DFT results

When an O atom (bonded to 2 In, 1 Ga and 1 Zn; 3.51 Å from the defect) at an O vacancy holding one H (charge +1; as H on metal; the missing O was bonded to 1 In, 1 Ga and 1 Zn; nearest metals Ga at 1.8 Å, Zn at 1.9 Å, In at 2.2 Å, Zn at 3.2 Å and Ga at 3.2 Å) in amorphous InGaZnO4 (cooled at 270 K/ps) is calculated with r²SCAN (remark: such values missed their lab check; a learned potential made the glass), the C_Q (e²qQ/h) of ¹⁷O is -1.31 MHz and the η (EFG) is 0.29.